Computed values

r²SCAN + T-matrix and Boltzmann transport gives Co on Si's site in diamond cubic Si (space group Fd-3m) (charge -1, no free-carrier scattering, 1e20 defects/cm³) (remark: this method missed its lab check on dopants that give free carriers; rough, as its electronic state depends on the k-points; its structure depends on the supercell's size) a kL (T = 200 K) of 75.6 W/mK, a kL (T = 400 K) of 45.9 W/mK and a kL (T = 600 K) of 34.2 W/mK.
HISS predicts that N on O's site in amorphous InGaZnO4 (cooled at 3 K/ps) (at an O site originally bonded to Ga at 1.88 Å, Zn at 2.02 Å, Zn at 2.10 Å, In at 2.29 Å) (remark: a learned potential made the glass; not checked against measurements, and a related check on crystals missed; one site in one model) has an O vacancy filling energy relative to ½N₂ (q = 0 empty, q = -1 filled, EF at the CBM, negative if exothermic) of -0.83 eV and an O vacancy filling energy relative to ½N₂ (q = +2 empty, q = -1 filled, EF at the CBM, negative if exothermic) of -1.03 eV.
B3LYP-D4/C-PCM with 12 explicit outer waters gives [Mn(NH₂OH)(H₂O)₅]2+ (solvent: water) (octahedral, sextet, ligand bound by 1 O on N, protonated at amine N; ligand, in any protonation state: hydroxylamine) a mean bond length from Mn to the ligand's O on N of 2.213 Å, a Mn–water bond distance (avg.) of 2.238 Å, a no. of H-bonds donated to outer H₂O of 11 and a number of hydrogen bonds donated to the solute by outer-shell water molecules of 5.
ωB97M-V//PBE0-D3(BJ) gives the gas-phase reaction RhCp(C2H4)(CO) → RhCp(CO) + C2H4 (remark: not checked against measurements; a ground state's spin is unsure) a bond dissociation energy at 298 K (as an enthalpy) of 188.7 kJ/mol, a ΔG (298 K, 1 bar) of 138 kJ/mol, a ΔG (500 K, 1 bar) of 103 kJ/mol and a ΔG (700 K, 1 bar) of 69 kJ/mol.